[HSE06 on r²SCAN geometries] a-InGaZnO4 (cooling rate 270 K/ps), In atom (neighbours O at 2.12, 2.18, 2.20, 2.21 and 2.32 Å; nearest metal Ga at 3.02 Å; 3.52 Å from the defect) at an O vacancy holding one H (charge 0; as H on metal; the missing O was bonded to 2 In and 2 Zn; nearest metals Zn at 1.9 Å, In at 2.0 Å, In at 2.5 Å, Zn at 2.8 Å and In at 3.5 Å) (remark: a learned potential made the glass; this form is never the stable one in HSE06): net s spin on the atom (in its PAW sphere) = 0.012 electrons, net p spin on the atom (in its PAW sphere) = 0.027 electrons, net d spin on the atom (in its PAW sphere) = 0.016 electrons
[scalar-relativistic r²SCAN] isolated N⁰–K⁰ atom pair, lowest-energy state found, ratio of the interatomic potential to the unscreened nuclear repulsion (remark: not checked against measurements): screening function (0.1 Å apart) = 0.516, screening function (0.125 Å apart) = 0.454, screening function (0.15 Å apart) = 0.403, screening function (0.2 Å apart) = 0.320, screening function (0.25 Å apart) = 0.253, screening function (0.3 Å apart) = 0.202